Computed values

According to r2SCAN+rVV10, Ac2PuRb3Se6 (space group C2/m) has a Pu 5f PDOS per atom integrated over occupied states of 5.3, a VBM-referenced center of mass of the occupied Pu 5f partial DOS of -0.57 eV, a Se 4p PDOS per atom integrated over occupied states of 4.8 and a VBM-referenced center of mass of the occupied Se 4p partial DOS of -2.02 eV.
According to DFT-r2SCAN, La3Mg2Zn (space group P4/mmm) has a La 5d PDOS per atom integrated over occupied states of 2.7, a barycentre of the filled part of the La 5d band referenced to the Fermi energy of -1.20 eV, a La 4f PDOS per atom integrated over occupied states of 0.1, a barycentre of the filled part of the La 4f band referenced to the Fermi energy of -0.73 eV, a Zn 3d PDOS per atom integrated over occupied states of 9.9 and a barycentre of the filled part of the Zn 3d band referenced to the Fermi energy of -7.12 eV.
According to DFT-r2SCAN, Ag2BiO6Te (space group R-3) has a Te 5s PDOS per atom integrated over occupied states of 0.7, a barycentre of the filled part of the Te 5s band referenced to the Fermi energy of -10.11 eV, a Te 5p PDOS per atom integrated over occupied states of 1.3, a barycentre of the filled part of the Te 5p band referenced to the Fermi energy of -5.98 eV, an O 2p PDOS per atom integrated over occupied states of 5.0 and a barycentre of the filled part of the O 2p band referenced to the Fermi energy of -3.15 eV.
According to DFT-r2SCAN, C2CaO6Pd (space group R-3) has a Pd 4d PDOS per atom integrated over occupied states of 8.5, a VBM-referenced center of mass of the occupied Pd 4d partial DOS of -1.94 eV, a C 2p PDOS per atom integrated over occupied states of 1.4, a VBM-referenced center of mass of the occupied C 2p partial DOS of -6.93 eV, an O 2p PDOS per atom integrated over occupied states of 4.8 and a VBM-referenced center of mass of the occupied O 2p partial DOS of -4.14 eV.
According to DFT-r2SCAN, Ag2AlAuF6 (space group C2/m) has a F 2p PDOS per atom integrated over occupied states of 5.7 and a VBM-referenced center of mass of the occupied F 2p partial DOS of -4.43 eV.
At the r2SCAN+rVV10 level, C12H16Br2CuN8 (space group C2/c) shows a H 1s PDOS per atom integrated over occupied states of 0.6, a VBM-referenced center of mass of the occupied H 1s partial DOS of -7.27 eV, a Br 4p PDOS per atom integrated over occupied states of 5.7 and a VBM-referenced center of mass of the occupied Br 4p partial DOS of -1.02 eV.
At the DFT-r2SCAN level, In3Pu (space group Pm-3m) shows an In 5p PDOS per atom integrated over occupied states of 1.7 and a barycentre of the filled part of the In 5p band referenced to the Fermi energy of -2.68 eV.
At the DFT-r2SCAN level, Cl6Na3Rh (space group P-31c) shows a Rh 4d PDOS per atom integrated over occupied states of 7.6, a VBM-referenced center of mass of the occupied Rh 4d partial DOS of -1.86 eV, a Cl 3p PDOS per atom integrated over occupied states of 5.5 and a VBM-referenced center of mass of the occupied Cl 3p partial DOS of -2.30 eV.
According to r2SCAN+U, NiO4SiZn (space group Cmcm) has a Zn 3d PDOS per atom integrated over occupied states of 9.9, a VBM-referenced center of mass of the occupied Zn 3d partial DOS of -4.85 eV, a Ni 3d PDOS per atom integrated over occupied states of 8.2, a VBM-referenced center of mass of the occupied Ni 3d partial DOS of -2.50 eV, a Si 3p PDOS per atom integrated over occupied states of 0.9 and a VBM-referenced center of mass of the occupied Si 3p partial DOS of -4.88 eV.
According to DFT-r2SCAN, CoGa2La2 (space group P-1) has a Ga 4s PDOS per atom integrated over occupied states of 1.2, a barycentre of the filled part of the Ga 4s band referenced to the Fermi energy of -6.21 eV, a Ga 4p PDOS per atom integrated over occupied states of 2.1 and a barycentre of the filled part of the Ga 4p band referenced to the Fermi energy of -1.92 eV.
At the DFT-r2SCAN level, CuSe3SrY (space group Cmcm) shows an Y 4d PDOS per atom integrated over occupied states of 1.9, a Cu 3d PDOS per atom integrated over occupied states of 9.8, a VBM-referenced center of mass of the occupied Cu 3d partial DOS of -1.86 eV, a Se 4p PDOS per atom integrated over occupied states of 5.0 and a VBM-referenced center of mass of the occupied Se 4p partial DOS of -2.78 eV.
According to r2SCAN+rVV10, MnP2Rb2S6 (space group P2_1/c) has a Rb 4p PDOS per atom integrated over occupied states of 6.0, a VBM-referenced center of mass of the occupied Rb 4p partial DOS of -10.56 eV, a Mn 3d PDOS per atom integrated over occupied states of 5.3, a VBM-referenced center of mass of the occupied Mn 3d partial DOS of -2.56 eV, a P 3p PDOS per atom integrated over occupied states of 2.9 and a S 3p PDOS per atom integrated over occupied states of 4.7.
At the DFT-r2SCAN level, YTiSb (space group I4/mmm) shows a Sb 5p PDOS per atom integrated over occupied states of 3.9 and a barycentre of the filled part of the Sb 5p band referenced to the Fermi energy of -3.29 eV.
According to r2SCAN+rVV10, RhSr3 (space group Cmcm) has a Rh 4d PDOS per atom integrated over occupied states of 9.1 and a barycentre of the filled part of the Rh 4d band referenced to the Fermi energy of -1.57 eV.
At the r2SCAN+rVV10 level, CdCl5CsK2 (space group Immm) shows a Cl 3p PDOS per atom integrated over occupied states of 5.8 and a VBM-referenced center of mass of the occupied Cl 3p partial DOS of -1.06 eV.
At the DFT-r2SCAN level, Ir2LaP (space group P6_222) shows a La 5d PDOS per atom integrated over occupied states of 2.1, a barycentre of the filled part of the La 5d band referenced to the Fermi energy of -3.15 eV, a La 4f PDOS per atom integrated over occupied states of 0.2, a barycentre of the filled part of the La 4f band referenced to the Fermi energy of -2.06 eV, an Ir 5d PDOS per atom integrated over occupied states of 7.9 and a barycentre of the filled part of the Ir 5d band referenced to the Fermi energy of -3.06 eV.
According to DFT-r2SCAN, Fe4Rh5In (space group P4/mmm) has an In 5p PDOS per atom integrated over occupied states of 2.2 and a barycentre of the filled part of the In 5p band referenced to the Fermi energy of -4.07 eV.
According to r2SCAN+rVV10, C6H13Cl2NO5 (space group P2_1) has a N 2p PDOS per atom integrated over occupied states of 4.0, a VBM-referenced center of mass of the occupied N 2p partial DOS of -6.58 eV, a Cl 3p PDOS per atom integrated over occupied states of 5.1 and a VBM-referenced center of mass of the occupied Cl 3p partial DOS of -2.24 eV.
At the DFT-r2SCAN level, CuGa4RhY2 (space group Amm2) shows an Y 4d PDOS per atom integrated over occupied states of 2.1, a barycentre of the filled part of the Y 4d band referenced to the Fermi energy of -2.50 eV, a Rh 4d PDOS per atom integrated over occupied states of 8.3, a barycentre of the filled part of the Rh 4d band referenced to the Fermi energy of -2.53 eV, a Cu 3d PDOS per atom integrated over occupied states of 9.6 and a barycentre of the filled part of the Cu 3d band referenced to the Fermi energy of -3.49 eV.
According to DFT-r2SCAN, O6TlY3 (space group R-3) has a Tl 6s PDOS per atom integrated over occupied states of 0.8, a VBM-referenced center of mass of the occupied Tl 6s partial DOS of -5.28 eV, a Tl 6p PDOS per atom integrated over occupied states of 0.7, a VBM-referenced center of mass of the occupied Tl 6p partial DOS of -2.74 eV, an Y 4d PDOS per atom integrated over occupied states of 1.2 and a VBM-referenced center of mass of the occupied Y 4d partial DOS of -2.21 eV.
According to DFT-r2SCAN, Au5Bi (space group Cmmm) has an Au 5d PDOS per atom integrated over occupied states of 9.7, a barycentre of the filled part of the Au 5d band referenced to the Fermi energy of -4.31 eV, a Bi 6s PDOS per atom integrated over occupied states of 2.0, a barycentre of the filled part of the Bi 6s band referenced to the Fermi energy of -11.02 eV, a Bi 6p PDOS per atom integrated over occupied states of 3.3 and a barycentre of the filled part of the Bi 6p band referenced to the Fermi energy of -4.17 eV.
According to DFT-r2SCAN, AsLa2Pd3 (space group Fmmm) has an As 4s PDOS per atom integrated over occupied states of 1.5, a barycentre of the filled part of the As 4s band referenced to the Fermi energy of -11.24 eV, an As 4p PDOS per atom integrated over occupied states of 3.7 and a barycentre of the filled part of the As 4p band referenced to the Fermi energy of -3.12 eV.
According to r2SCAN+U, BiCrGa2O6 (space group C2/c) has a Bi 6s PDOS per atom integrated over occupied states of 1.7, a VBM-referenced center of mass of the occupied Bi 6s partial DOS of -8.40 eV, a Bi 6p PDOS per atom integrated over occupied states of 1.4, a VBM-referenced center of mass of the occupied Bi 6p partial DOS of -3.99 eV, a Ga 4s PDOS per atom integrated over occupied states of 0.5 and a VBM-referenced center of mass of the occupied Ga 4s partial DOS of -6.39 eV.
At the r2SCAN+U+rVV10 level, Cl8Fe2LiRb (space group C2/m) shows a Rb 4p PDOS per atom integrated over occupied states of 6.0, a VBM-referenced center of mass of the occupied Rb 4p partial DOS of -8.61 eV, a Fe 3d PDOS per atom integrated over occupied states of 5.8, a VBM-referenced center of mass of the occupied Fe 3d partial DOS of -5.27 eV, a Cl 3p PDOS per atom integrated over occupied states of 5.6 and a VBM-referenced center of mass of the occupied Cl 3p partial DOS of -1.43 eV.
At the DFT-r2SCAN level, AuCLa2Ru (space group P4/mmm) shows an Au 5d PDOS per atom integrated over occupied states of 9.6, a barycentre of the filled part of the Au 5d band referenced to the Fermi energy of -4.63 eV, a C 2p PDOS per atom integrated over occupied states of 3.2 and a barycentre of the filled part of the C 2p band referenced to the Fermi energy of -3.01 eV.
At the r2SCAN+rVV10 level, C8H9IO2 (space group Cmc2_1) shows an I 5p PDOS per atom integrated over occupied states of 4.9 and a VBM-referenced center of mass of the occupied I 5p partial DOS of -1.71 eV.
At the r2SCAN+rVV10 level, Cl8Li2NaSb (space group P-1) shows a Sb 5s PDOS per atom integrated over occupied states of 1.3, a VBM-referenced center of mass of the occupied Sb 5s partial DOS of -10.71 eV, a Sb 5p PDOS per atom integrated over occupied states of 2.2, a Cl 3p PDOS per atom integrated over occupied states of 5.5 and a VBM-referenced center of mass of the occupied Cl 3p partial DOS of -1.82 eV.
According to DFT-r2SCAN, BaAu3Ga (space group P4/nmm) has a Ba 5p PDOS per atom integrated over occupied states of 6.0, a barycentre of the filled part of the Ba 5p band referenced to the Fermi energy of -13.80 eV, an Au 5d PDOS per atom integrated over occupied states of 9.7, a barycentre of the filled part of the Au 5d band referenced to the Fermi energy of -4.51 eV, a Ga 4s PDOS per atom integrated over occupied states of 1.4 and a barycentre of the filled part of the Ga 4s band referenced to the Fermi energy of -6.78 eV.
According to DFT-r2SCAN, Al2O8PbSi2 (space group C2/c) has a Si 3p PDOS per atom integrated over occupied states of 0.9, a VBM-referenced center of mass of the occupied Si 3p partial DOS of -3.90 eV, an O 2p PDOS per atom integrated over occupied states of 5.2 and a VBM-referenced center of mass of the occupied O 2p partial DOS of -2.35 eV.
According to DFT-r2SCAN, SrZn3 (space group Pmmn) has a Zn 3d PDOS per atom integrated over occupied states of 10 and a barycentre of the filled part of the Zn 3d band referenced to the Fermi energy of -7.57 eV.
At the DFT-r2SCAN level, Ni4P2Y (space group P4_2/mnm) shows an Y 4d PDOS per atom integrated over occupied states of 2.4, a Ni 3d PDOS per atom integrated over occupied states of 8.8, a barycentre of the filled part of the Ni 3d band referenced to the Fermi energy of -2.16 eV, a P 3p PDOS per atom integrated over occupied states of 3.8 and a barycentre of the filled part of the P 3p band referenced to the Fermi energy of -5.01 eV.
According to DFT-r2SCAN, CInLa2Y (space group P4/mmm) has a La 5d PDOS per atom integrated over occupied states of 2.0, a La 4f PDOS per atom integrated over occupied states of 0.2, a barycentre of the filled part of the La 4f band referenced to the Fermi energy of -1.19 eV, an Y 4d PDOS per atom integrated over occupied states of 1.7, an In 5s PDOS per atom integrated over occupied states of 1.2 and a barycentre of the filled part of the In 5s band referenced to the Fermi energy of -4.95 eV.